First-principles data

## monoclinic SnCa12Si3O4 (Pm)
HSE06 results
calculated energy gap: 0.54 eV

## corundum-type V2O3, Pt replacing vanadium, 1-in-16 replacement
r2SCAN results
substitution energy: 6.38 eV

## trigonal InZn6Ba2 (P-3m1)
HSE06 results
calculated energy gap: 0.00 eV

## tetragonal Pd9Ta2Mg (P4/mmm), neutral Ta-on-Pd antisite (site 3 of 4), vs. pure elements, 24 atoms/cell
r2SCAN results
formation energy E_f: 1.17 eV

## trigonal Ni4Co7Ru (P3m1)
WC results
DOS near EF (about ±0.4 eV): 1.109 states/eV per atom
degree of spin polarisation around EF: -45.32 %
maximum local spin moment: 1.732 Bohr magnetons

## InAl2AsSb2 (Imm2), (010) surface, 12.9 Å film
r2SCAN+rVV10 results
remark: doubtful: it includes the strain energy of another functional's geometry
surface energy σ: 0.74 J/m^2

## perovskite NiKF3 (Pm-3m)
WC results
calculated largest energy gap near the Fermi level: 1.412 eV
calculated HOMO-LUMO gap: 1.412 eV
expt.: band gap 6.2 eV (cubic perovskite, approximate value)

## Sc3Te2Se2 (C2/m), (001) surface, 13.6 Å film
HISS results
DOS near EF (about ±0.2 eV): 0.276 states/eV per atom